zircon-type hafnium(IV) silicate, gold at the hafnium position (Au_Hf) by DD-RSH-CAM (remark: spin-orbit coupling matters here, and is left out; less sure for a partly filled d or f shell; the carriers may be the host's own; a charge may not be stable) -> (3+/2+) thermodynamic transition level above the valence band edge 0.86 eV, (3+/2+) thermodynamic transition level below the conduction band edge 8.03 eV, (2+/0) thermodynamic transition level above the valence band edge 1.74 eV, (2+/0) thermodynamic transition level below the conduction band edge 7.15 eV
m-hafnium dioxide, hydrogen–tin defect pair (H_i–Sn_Hf), net spin 0 μB at charge -1 and 1 μB at charge -2, in a metastable form at charge -2 by HSE (remark: one charge is never the lowest (negative U); the pair isn't bound at some charges) -> (1−/2−) thermodynamic transition level above the valence band edge 5.21 eV, (1−/2−) thermodynamic transition level below the conduction band edge 0.51 eV
monoclinic zirconium oxide, silicon–silicon defect pair (Si_Zr–Si_Zr), in its lowest form at each charge by r²SCAN (remark: not checked against measurements) -> (1+/0) thermodynamic transition level above the valence band edge 0.31 eV, pressure dependence of the (+1/0) level above E_V, d(E_T − E_V)/dP 5 meV/GPa, pressure coefficient of the (+1/0) transition level relative to the conduction band, as depth below the CBM -4 meV/GPa